{"compound": "the reaction NbF5(g) + 9/2 SiH3N(CH3)2(g) → NbSi2(s) + 9/2 CH3NCH2(g) + 5/2 SiF2(g) + 9 H2(g)", "method": "optB88-vdW//rev-vdW-DF2", "remark": "this method missed its lab check, putting depositions too far uphill", "electronic reaction energy [eV]": 7.11, "reaction free energy with each gas at 1 bar (200 °C) [eV]": -0.42, "reaction free energy with each gas at 1 bar (300 °C) [eV]": -1.75, "reaction free energy with each gas at 1 bar (400 °C) [eV]": -3.08}
{"compound": "Si0.5Ge0.5(100)-(2×1), with one Cl on each dimer atom", "system": "etch step (*Ge)(*GeCl)(*Si)SiCl + HCl(g) → (*Ge)(*GeCl)SiCl2 + *SiH (HCl breaking the Si-Si back bond), 1.22 nm² cell", "method": "ωB97M-V//r2SCAN+rVV10", "remark": "r2SCAN+rVV10 missed its lab check on barriers; one random arrangement of the alloy", "activation barrier (from the adsorbed state) [eV]": 1.80, "transition-state energy (relative to the separated reactants) [eV]": 1.64, "reverse barrier [eV]": 1.84, "overall barrier (largest rise from any state to a later one) [eV]": 1.80}
{"compound": "Cl in place of one Si atom in the top plane of the Ru/Si-terminated CsCl-type RuSi(110) surface", "system": "Cl relaxes off the site", "method": "rev-vdW-DF2", "height of Cl above the clean surface's top atoms [Å]": 1.57, "displacement of Cl from the lattice site [Å]": 1.97, "distance from Cl to the nearest Ru [Å]": 2.44, "Bader charge of Cl [e]": -0.47, "largest displacement of a host atom [Å]": 0.16}
{"compound": "AlCl3/TaC(100) adsorption system with a bare substrate", "system": "coverage 0.78 × 10¹⁴ cm⁻², molecular state", "method": "vdW-DF2", "shortest bond from adsorbate Al to surface C [Å]": 2.00}
{"compound": "MgPd5P", "space_group": "P4/mmm, no. 123", "system": "r2SCAN-optimized geometry", "method": "PBEsol + Boltzmann transport with a constant mean free path", "remark": "not checked against measurements", "transverse orbital magnetoresistance Δρ/ρ (averaged over three axes, with field times mean free path at 100 T nm) [%]": 1.4, "transverse orbital magnetoresistance Δρ/ρ (averaged over three axes, with field times mean free path at 1000 T nm) [%]": 36, "longitudinal orbital magnetoresistance Δρ/ρ (averaged over three axes, with field times mean free path at 100 T nm) [%]": 0.41, "longitudinal orbital magnetoresistance Δρ/ρ (averaged over three axes, with field times mean free path at 1000 T nm) [%]": 9.2}
{"compound": "a-InGaZnO4 at a low density of 5.53 g/cm³", "system": "O atom (bonded to 1 In, 1 Ga and 2 Zn at 1.86 to 2.31 Å), defect-free, melt-quenched sample 2", "method": "HSE06 on r2SCAN geometries", "remark": "such values missed their lab check; a learned potential made the glass", "quadrupole coupling C_Q of ¹⁷O [MHz]": 3.81}
{"compound": "perovskite SrTiO3", "system": "(001) film clamped to the lattice of LaNiO3, space group I4cm, pseudocubic axes a ≤ b, single domain at 0 K and fixed strain", "method": "DFT (LDA)", "remark": "the same calculation in r2SCAN+rVV10 missed its lab check; seems to include a switch that may be irreversible; the cell is polar, so this may be a frozen ferroelectric's response; omits the quantum motion that keeps real SrTiO3 non-polar", "permittivity between fields of ±1 MV/cm (normal to the film)": 295, "polarization induced by 1 MV/cm (normal to the film, in the stiffer sense) [μC/cm²]": 4.71, "energy density stored at 1 MV/cm (normal to the film, in the stiffer sense) [J/cm³]": 2.23}
{"compound": "rock salt GaN with Ge on 18.8% of the cation sites and compensating vacancies on 6.25% of the cation sites", "system": "stress-free, one quasi-random Ga36Ge9N48 cell", "method": "r2SCAN+rVV10", "remark": "this method missed its lab check", "energy relative to the wurtzite phase [meV per formula unit]": 679.2}